Computed values

Task: estimate the r2SCAN meta-GGA result for Ni₇Co₅ (Cmmm).
Answer: bulk modulus B0 223 GPa

Q: What does r2SCAN meta-GGA give for Zr6RuO (Pmc21)?
A: The bulk modulus B0 is 120 GPa.

Task: estimate the r2SCAN meta-GGA result for Fe3Co4Al (P4/mmm).
Answer: bulk modulus B0 203 GPa

Q: What does r2SCAN meta-GGA give for GdKSe₄ (P4/nbm)?
A: The bulk modulus B0 is 37 GPa.